DFT results

ωB97M-V//ωB97X-D3(BJ) gives gaseous Ta(vinyl)Cl4 (name: tetrachloro(vinyl)tantalum) (remark: not checked against measurements) a vertical ionization energy of 10.37 eV, an adiabatic ionization energy (the cation is rearranged) of 8.83 eV, a vertical electron affinity of 2.10 eV, an adiabatic electron affinity of 2.41 eV and an anion vertical detachment energy of 2.65 eV.
B2GP-PLYP-D3(BJ)//ωB97X-D3(BJ) gives gaseous Mo(NtBu)2Br (name: bromobis(tert-butylimido)molybdenum) (remark: not checked against measurements; spin-contaminated) a vertical ionization energy of 7.28 eV, an adiabatic ionization energy of 6.75 eV, a vertical electron affinity of 1.49 eV, an adiabatic electron affinity of 1.71 eV and an anion vertical detachment energy of 1.96 eV.
ωB97M-V//ωB97X-D3(BJ) predicts that gaseous PtO2 (name: platinum dioxide) (remark: not checked against measurements; unsure, as CCSD(T) disagrees; the double hybrid and the other functionals disagree; spin-contaminated) has a vertical ionization energy of 11.36 eV.
ωB97M-V//ωB97X-D3(BJ) gives gaseous GeMe3(OCH2CF3) (name: trimethyl(2,2,2-trifluoroethoxy)germane) (remark: not checked against measurements) a vertical ionization energy of 9.85 eV and an adiabatic ionization energy of 9.25 eV.
r2SCAN-D4//ωB97X-D3(BJ) predicts that gaseous InO(OH) (name: hydroxooxoindium) (remark: not checked against measurements) has a vertical ionization energy of 9.39 eV, an adiabatic ionization energy of 9.19 eV, a vertical electron affinity of 0.81 eV, an adiabatic electron affinity of 1.67 eV and an anion vertical detachment energy of 2.68 eV.
CCSD(T)//ωB97X-D3(BJ) predicts that gaseous ZnEt(SMe) (name: ethyl(methanethiolato)zinc) (remark: not checked against measurements) has a vertical ionization energy of 8.70 eV, an adiabatic ionization energy of 8.53 eV, an adiabatic electron affinity of 0.02 eV and an anion vertical detachment energy of 0.97 eV.
ωB97M-V//ωB97X-D3(BJ) gives gaseous SiMe2(tBu) (name: (tert-butyl)dimethylsilicon) (remark: not checked against measurements) a vertical ionization energy of 6.92 eV, an adiabatic ionization energy of 5.90 eV, a vertical electron affinity of 0.42 eV and an anion vertical detachment energy of 1.55 eV.
B2GP-PLYP-D3(BJ)//ωB97X-D3(BJ) predicts that gaseous iPrCpH (name: 1-isopropylcyclopentadiene) has a vertical ionization energy of 8.05 eV and an adiabatic ionization energy of 7.81 eV.
ωB97M-V//ωB97X-D3(BJ) gives gaseous SiOClBr (name: bromochlorooxosilicon) a vertical ionization energy of 11.02 eV and an adiabatic ionization energy of 10.46 eV.
CCSD(T)//ωB97X-D3(BJ) gives gaseous CF3CH2OH (name: 2,2,2-trifluoroethanol) a vertical ionization energy of 11.90 eV and an adiabatic ionization energy of 11.18 eV.
CCSD(T)//ωB97X-D3(BJ) predicts that gaseous GaMe3(C2H4) (name: (ethylene)trimethylgallium) (remark: not checked against measurements) has a vertical ionization energy of 9.28 eV, an adiabatic ionization energy of 8.24 eV, an adiabatic electron affinity of 0.37 eV and an anion vertical detachment energy of 1.72 eV.
CCSD(T)//ωB97X-D3(BJ) predicts that gaseous LaH2(NH2) (name: amidodihydridolanthanum) (remark: not checked against measurements) has a vertical ionization energy of 8.53 eV, an adiabatic ionization energy (the cation is rearranged) of 6.43 eV, a vertical electron affinity of 0.51 eV, an adiabatic electron affinity of 0.64 eV and an anion vertical detachment energy of 0.71 eV.